{"formula": "Cd2OSe", "sg": "I-42d, No. 122", "case": "(110)-oriented surface, 5.9 Å slab", "xc": "r2SCAN+D4", "E_vac − E_CBM [eV]": 4.31}